{"compound": "Ni2Co", "space_group": "P-3m1", "method": "EAM (force field)", "shear modulus (Hill average) [GPa]": 77.98, "Young's modulus (Hill average) [GPa]": 204.3, "elastic constant C11 [GPa]": 311.0, "elastic constant C12 [GPa]": 126.7, "elastic constant C13 [GPa]": 101.9, "elastic constant C33 [GPa]": 332.6}
{"compound": "InNi2Pd", "space_group": "P4/mmm", "method": "DFT (r2SCAN)", "lattice constant a [Å]": 3.844, "lattice constant c [Å]": 3.761, "density [g/cm³]": 10.12, "mean distance to the nearest neighbour [Å]": 2.689, "shortest distance from In to its first shell of neighbours [Å]": 2.689, "longest distance from In to its first shell of neighbours [Å]": 2.718}